HSE06-D3(BJ)//r2SCAN+rVV10 with a CCSD(T) cluster correction predicts that the etch step (*O)2SiF2 + SF4(g) → (*O)SiF3 + *OSF3 (SF4 breaking the Si-O back bond; once the site has reacted with 1 HF) on amorphous SiO2 with 4.1 OH per nm² (at the Si that starts bonded to F at 1.57, F at 1.58, O at 1.59 and O at 1.61 Å, whose 1.61 Å bond breaks, 1.45 nm² cell) (remark: r2SCAN+rVV10 missed its lab check on barriers; a higher saddle may lie on the way; a lower path may exist; one patch of a glass that a learned potential made; one site of one small amorphous model; the surface is metastable, as it has a lower form) has an E(TS) − E(adsorbed reactants) of 0.82 eV, an energy of the transition state with respect to the infinitely separated reactants of 0.26 eV and a ΔE‡_rev of 0.57 eV.

HSE06-D3(BJ)//r2SCAN+rVV10 with a CCSD(T) cluster correction gives the etch step (*N)2(*NH)SiBr + HF(g) + H2O(g) → (*N)2(*NH)SiF + HBr(g) + H2O(g) (HF replacing Br, with H2O as the proton's relay) on (0001) face of beta-Si3N4 carrying 6.0 NH2 and 6.0 NH groups per square nanometer (simulation box with 1.50 nm² in-plane area) (remark: r2SCAN+rVV10 missed its lab check on barriers; a higher saddle may lie on the way; a proton is already shared or passed in the adsorbed state; the saddle covers only part of the step) an E(TS) − E(adsorbed reactants) of 1.92 eV.

r2SCAN+rVV10 predicts that the etch step (*Ge)GeBr3 + H2O(g) → *GeH + GeBr3(OH)(g) (H2O breaking the last Ge-Ge back bond) on Ge(111), with one H on each top Ge atom (1.25 nm² cell) (remark: this method missed its lab check on barriers; a barrierless path may exist; a lower path may exist) has an E(TS) − E(adsorbed reactants) of 2.26 eV, an energy of the transition state with respect to the infinitely separated reactants of 1.98 eV, an E(TS) − E(adsorbed products) of 1.57 eV and an overall activation energy (maximum energy rise from any state to any later state, desorption included) of 2.26 eV.

HSE06-D3(BJ)//r2SCAN+rVV10 with a ωB97M-V cluster correction gives the reaction Ge2H5* + H* → GeH2* + GeH4(g) (elimination from an adsorbed fragment; the group's GeH3 leaves with the other site's H, and its Ge atom bonds to that site) at two bonded surface atoms (Ge-Ge2H5 and Ge-H) on Si(110) slab with the remaining surface sites capped by H atoms (simulation box cross-sectional area: 1.25 nm2) (remark: not checked against measurements; the saddle may be that of another motion) an energy barrier, largest rise from a minimum to a saddle point of 2.55 eV and a barrier of the reverse reaction (largest minimum-to-saddle energy rise) of 0.87 eV.

RPBE//r2SCAN+rVV10 gives the reaction Ga(CH3)2* → GaCH3* + CH3* (decomposition of an adsorbed fragment; the group's CH3 moves to a surface Si atom that is three or more bonds from its site, and its Ga atom bonds to a surface Si atom that is two bonds from its site) at the two atoms of one dimer (Si-Ga(CH3)2 and Si-CH3) on clean Si(001)-(2×1) apart from the reaction site (slab model with a 2.36 nm² lateral cell) (remark: r2SCAN+rVV10 missed its lab check on barriers; a state with two lone dangling bonds may have a lower, spin-polarized form; the reference surface relaxed to a lower form) an Ea of 0.31 eV and a backward reaction barrier of 1.10 eV.